Calculated properties

| Formula | Symmetry | Case | Functional | ΔE_sub [eV] |
|---|---|---|---|---|
| chalcopyrite silver aluminium diselenide | I-42d, #122 | Zr_Al, substituted fraction x = 1/10 | r²SCAN | 0.2 |